DFT results

According to PET-OMAD-S (machine-learned potential), ZrSi2C3 (space group Imm2) (uniaxial [010] strain of +1.5%) has an E(ε) − E(0) of 1.609 meV per atom and a uniaxial stress σ (positive in tension) of 2.720 GPa. At the LDA level, CdCaBr2 (space group R-3m) shows a c44 of -1.21 GPa.